| crystal | system | theory | remark | result |
|---|---|---|---|---|
| corundum (Al2O3) | gold at an interstitial site, net spin 1 μB at charge 0 and 0 μB at charge -1 | HISS | one charge is never the lowest (negative U); one vibration describes it poorly; such barriers missed their lab check, and real ones can be far lower | classical barrier for electron capture at charge state 0 (configuration-coordinate diagram) 1.20 eV; ΔE_b for e⁻ capture (Marcus), initial charge state 0 0.33 eV |
| reaction [MnCl2(H2O)4](aq) ⇌ [MnCl2(OH)(H2O)2]⁻(aq) + H2O + H⁺(aq) | - | ωB97M-V/SMD//B3LYP-D4 with 12 explicit outer waters | this method missed its lab check; the method's mean absolute error on like measurements is 1.6 log units | pKa (25 °C) 13.4; standard free energy of reaction (ΔG°_r, 25 °C) 76.6 kJ/mol |
| bare Mo(110) slab | Al atom (bonded to 3 C, and to 3 Mo of the surface) of intact adsorbed AlMe3, coverage 0.89 per nm² | r2SCAN ΔSCF on r2SCAN+rVV10 geometries | its lab check passed, but had no case like this; its calibration, in a metal, may not carry over; at best metastable, as a reacted form is lower | Al 2p3/2 core-level binding energy relative to E_F (calibrated against one experimental peak) 72.22 eV |
| Si0.5Ge0.5(100) with Si–OH and Ge–H on every dimer, alternating sides along the dimer row | C atom (in CH3; bonded to 3 H, and to Si of the surface) of reacted InMe3 (split into C2H6In (on Ge and O) and CH3 (on Si)), coverage 0.82 per nm² | r2SCAN+rVV10 | one random arrangement of the alloy; other products may be lower | length of the C–H bond 1.09 Å; carbon–silicon bond distance to the surface 1.86 Å; height above the topmost non-hydrogen atom of the adsorbate-free surface 0.1 Å |